First-principles data

According to r2SCAN, Au2InSn (R3m) (remark: doubtful: it includes the strain energy of another functional's geometry) has an E_f of -0.13 eV atom⁻¹.
At the HSE06 level, Nb2CrRu (P4/mmm) (remark: doubtful: it includes the strain energy of another functional's geometry) shows an E_f of -0.11 eV atom⁻¹.
At the PBEsol level, TiNi (Cmcm) shows an E_f of -0.41 eV atom⁻¹. Experiment gives TiNi (CsCl type, Pm-3m) a formation enthalpy of -15.9 kcal/mol (298 K).
At the LDA level, SnPt3S4Se4 (Cm) (remark: doubtful: it includes the strain energy of another functional's geometry) shows an E_f of -0.40 eV atom⁻¹.